DFT results

With r2SCAN + one-dimensional multiphonon theory with HSE06 coupling, we obtain for Ge on Ga's site next to Li on Ga's site in wurtzite GaN (space group P63mc) (net spin 2 μB at charge +1 and 1 μB at charge 0) (remark: the carrier changes its orbital on the way; one charge would lose its carrier to a band; from an extrapolated curve; such values missed their lab check badly, and real capture can be far faster) a hole capture cross section by direct multiphonon emission at room temperature for the defect in charge state 0 of 1.7e-17 cm².

Calculations on the (O(C)–N(C)) defect complex in 4H-SiC (one C(h) and one C(k) site, total magnetic moment 1 μB in charge state 0 and 0 μB in charge state -1, metastable configuration for charge -1) with r2SCAN + one-dimensional multiphonon theory with HSE06 coupling (remark: one charge is never the lowest (negative U); one charge would lose its carrier to a band; from an extrapolated curve; other routes probably dominate; such values missed their lab check badly, and real capture can be far faster) yield a hole capture cross section by direct multiphonon emission at room temperature for the defect in charge state -1 of 5e-23 cm².

Calculations on the (H(i)–Si(Zn)) defect complex in zincite (ZnO) (total spin moment of 1 μB in the +2 charge state and 0 μB in the +1 charge state) with r2SCAN + one-dimensional multiphonon theory with HSE06 coupling (remark: one charge is never the lowest (negative U); the pair isn't bound at some charges; such values missed their lab check badly, and real capture can be far faster) yield a hole capture cross section by direct multiphonon emission at room temperature for the defect in charge state +1 of 3.6e-20 cm².

Calculations on the (V(Ga)–W(In)) defect complex in ZnGaInO4 (space group No. 10) (with an ordered cation distribution, In sublattice site surrounded by 6 O at 2.19 Å on average, net spin moment 2 μB when the charge is +2 and 1 μB when it is +1) with HSE06 + one-dimensional multiphonon theory (remark: such values missed their lab check badly, and real capture can be far faster) yield a hole capture cross section by direct multiphonon emission at room temperature for the defect in charge state +1 of 8e-18 cm², a hole capture cross section by direct multiphonon emission at 150 K for the defect in charge state +1 of 9.1e-19 cm², a hole capture cross section by direct multiphonon emission at 450 K for the defect in charge state +1 of 2e-17 cm², a direct multiphonon hole capture coefficient at room temperature for the defect in charge state +1 of 6.5e-11 cm³/s and an activation energy of the hole capture cross section near 300 K for charge state +1 of 0.07 eV.